When ZnSe (R3m) is calculated with r2SCAN, the orientation-averaged phonon thermal conductivity at 300 K is 14.03 W/(m K), the in-plane (⊥ c) lattice thermal conductivity at 300 K is 14.60 W/(m K) and the average lattice thermal conductivity of the isotopically pure crystal at 300 K is 14.85 W/(m K). Measurements on ZnSe (F-43m) find a thermal conductivity of 18 W/(m K) (300 K, CVD material). Measurements on ZnSe (cubic, F-43m) find a thermal conductivity of 18 W/(m K) (single crystal).
When AlCo2Ni (P4/mmm) is calculated with N12, the calculated electronic band gap is 0.00 eV.
When AuAlS2 (P4_2/m) is calculated with PBEsol, the reciprocal of the direction-averaged inverse hole effective mass is 0.738 m_0, the isotropic shear modulus μ (Hill approximation) is 8.00 GPa, the E_VRH is 19.86 GPa, the single-crystal elastic constant C11 is 15.51 GPa and the single-crystal elastic constant C12 is 3.48 GPa.
When RaSnCl6 (R-3) is calculated with PBEsol, the effective mass of electrons is 0.60 m_0.
We ran r2SCAN on Sc2TaPt3 (Immm) and found that its calculated electronic band gap is 0.00 eV.
When HfAsBi (P4/nmm) is calculated with mBEEF, the average volume per atom is 23.3 A^3/atom.
When Be6S5O (P31m) ((0001)-plane biaxial strain: -0.8%) is calculated with PBEsol, the strain energy per atom is 1.426 meV/atom and the average in-plane stress (σxx + σyy)/2 (tensile > 0) is -2.162 GPa.
We ran optB86b-vdW on TiIr (Cmmm) and found that its average DOS within approximately ±0.2 eV of the Fermi level is 0.794 states/eV per atom and its Fermi-surface average of vF is 3.584 10⁵ m/s.